Calculated properties

Ba2ZrPbO6 (space group P4/mmm) / PBEsol / electron effective mass 0.21 m_0
rorisite (CaFCl) (space group P4/nmm), +1.2% biaxial strain in the (100) plane / AM05 / electron effective mass 0.80 m_0
cubic perovskite SrSnO3, at 8 GPa / r²SCAN+SOC / electron effective mass 0.25 m_0
Zn5Ge3O8 (space group Cm), at 1 GPa / rev-vdW-DF2 (remark: doubtful: the gap is so narrow that the bands may be inverted) / electron effective mass 0.20 m_0
Mg3SSe2 (space group P3m1) / optB88-vdW / electron effective mass 0.22 m_0
ordered Mg0.4Cd0.4Hg0.2Te (space group P3m1) / PBE / electron effective mass 0.06 m_0
ordered Cd0.5Zn0.5Sn2O5 (space group Amm2) / PBEsol / electron effective mass 0.20 m_0
Mg3CdZn4O8 (space group Pm), +4.5% shear strain between [001] and [010] / PBE / electron effective mass 0.22 m_0
TiO2 (space group Fd-3m), +2.4% biaxial strain in the (001) plane, other dimensions held / LAK / electron effective mass 1.06 m_0; vs experiment: unstrained TiO2 (anatase, I41/amd): electron mass 1 m_e (approximate)
Mg2H2GeO5 (space group Imm2) / TPSS / electron effective mass 0.45 m_0
BaGe6N8 (space group Imm2) / GLLB-SC / electron effective mass 0.57 m_0
YInGa2O6 (space group P-3m1), -1.5% biaxial strain in the (0001) plane / LAK / electron effective mass 0.33 m_0